Computed values

PET-OMat-S (machine-learned potential) gives Ni6Si2Ge [P-6] a lowest zone-center optical phonon frequency (negative if imaginary) of 100.7 cm⁻¹.
PBE gives rhombohedral GeTiO3 [R-3] a lowest zone-center optical phonon frequency (negative if imaginary) of 112.6 cm⁻¹.
SevenNet-0 (machine-learned potential) predicts that monoclinic TiSiN2O [Cc] (+1% uniaxial strain along [001], other dimensions held) has a lowest zone-center optical phonon frequency (negative if imaginary) of 127.4 cm⁻¹.
LDA gives monoclinic NiCuIn2 [P2/m] a lowest zone-center optical phonon frequency (negative if imaginary) of 53.65 cm⁻¹.
PBEsol gives wurtzite InAs [P63mc] (-3% biaxial strain in the (0001) plane) a lowest zone-center optical phonon frequency (negative if imaginary) of 37.59 cm⁻¹.
PBEsol gives tetragonal LiCaMg2 [P4/mmm] (+1.2% biaxial strain in the (001) plane) a lowest zone-center optical phonon frequency (negative if imaginary) of 155.4 cm⁻¹.
PBE predicts that rhombohedral YAlO3 [R32] has a lowest zone-center optical phonon frequency (negative if imaginary) of 123.7 cm⁻¹.
PBE predicts that tetragonal HfPd2 [I4/mmm] (+1.6% biaxial strain in the (001) plane) has a lowest zone-center optical phonon frequency (negative if imaginary) of 121.7 cm⁻¹.
MACE-MPA-0 (machine-learned potential) predicts that tetragonal RbNaO [P4/nmm] has a lowest zone-center optical phonon frequency (negative if imaginary) of -135.1 cm⁻¹.
PET-OMAD-S (machine-learned potential) gives monoclinic Pd3Cd3As2 [Pm] (remark: doubtful: it relaxed to a cell whose proportions differ from the given one's by over 8%) a lowest zone-center optical phonon frequency (negative if imaginary) of 63.36 cm⁻¹.
PBE predicts that monoclinic InAl3N4 [Pm] (on the lattice of InGa3N4) has a lowest zone-center optical phonon frequency (negative if imaginary) of 135.1 cm⁻¹, an average ε_∞ of 5.569 and an orientationally averaged refractive index in the long-wavelength limit of 2.360.
PBE predicts that MoCrNi2 [P4/mmm] (remark: doubtful) has a lowest zone-center optical phonon frequency (negative if imaginary) of 134.7 cm⁻¹.
PBE gives LiICl2 [R-3m] a lowest zone-center optical phonon frequency (negative if imaginary) of -143.9 cm⁻¹.
Tersoff (force field) gives SiGe [Pmm2] (+3% biaxial strain in the (001) plane) a lowest zone-center optical phonon frequency (negative if imaginary) of 88.87 cm⁻¹.
PBE gives cubic Ta3NbC4 [Pm-3m] (+1.6% biaxial strain in the (001) plane) a lowest zone-center optical phonon frequency (negative if imaginary) of 135.4 cm⁻¹.
PET-MAD-S 1.6 (machine-learned potential) gives InGaPSb [P3m1] (-1% biaxial strain in the (0001) plane) a lowest zone-center optical phonon frequency (negative if imaginary) of 43.99 cm⁻¹.
PBEsol predicts that CdPbSSe [R3m] (on the lattice of MgPbSSe) has a lowest zone-center optical phonon frequency (negative if imaginary) of 72.42 cm⁻¹.
MACE-MPA-0 (machine-learned potential) predicts that rhombohedral SrHf3O6 [R32] has a lowest zone-center optical phonon frequency (negative if imaginary) of -227.3 cm⁻¹.
PET-OMAD-S (machine-learned potential) predicts that InB5P6 [Cm] has a lowest zone-center optical phonon frequency (negative if imaginary) of 79.46 cm⁻¹.
PET-OMat-S (machine-learned potential) predicts that TiN (-1.5% uniaxial strain along [001]) has a lowest zone-center optical phonon frequency (negative if imaginary) of 477.1 cm⁻¹.
r2SCAN predicts that rock-salt TiC (+2% uniaxial strain along [001]) has a lowest zone-center optical phonon frequency (negative if imaginary) of 461.7 cm⁻¹.
PET-OMAD-S (machine-learned potential) predicts that rhombohedral GaAlSb2 [R3m] (-2.4% biaxial strain in the (0001) plane) has a lowest zone-center optical phonon frequency (negative if imaginary) of 42.92 cm⁻¹.
PBEsol predicts that SiC3 [P-4m2] has a lowest zone-center optical phonon frequency (negative if imaginary) of 469.9 cm⁻¹, an average ε_∞ of 7.202 and an orientationally averaged refractive index in the long-wavelength limit of 2.684.
PET-OMat-S+D3(BJ) (machine-learned potential) gives monoclinic CuBiCl4 [C2/m] a lowest zone-center optical phonon frequency (negative if imaginary) of -85.22 cm⁻¹.